DFT results

Compound & Case & Functional & Remark & E_B(Si 2p3/2) (adsorbate-free surface E_vac = 0, calibrated to one experimental line) [eV] & Si 2p3/2 relative binding energy (substrate line set to zero) [eV] \\
\hline
OH/H-terminated Si(100)-(2×1) (one of each per dimer, all OH on the same side of the dimer row) & Si atom (in SiH2; bonded to 2 H, and to 2 O of the surface) of the adsorbed product of the step O-H* + O-SiH2Cl* → (O)2SiH2* + HCl (earlier: SiH2Cl2 binds at O-H and loses Cl as HCl), at a coverage of 0.85/nm² & HSE06 ΔSCF on r²SCAN+rVV10 geometries & its lab check passed, but had no case like this; the surface is metastable, as it has a lower form; the product may have lower forms & 106.43 & 2.74 \\
amorphous Si3N4 with 4.3 F and 4.3 NH per nm² & surface Si atom (bonded to 4 N, and to O of the adsorbate; 1.6 Å below the adsorbate-free surface's top heavy atom) beside intact adsorbed MeOH, coverage 0.86 per nm² & HSE06 ΔSCF on r²SCAN+rVV10 geometries & its lab check passed, but had no case like this; one small patch, and a learned potential made the glass; the surface is metastable, as it has a lower form & 107.22 & 0.13 \\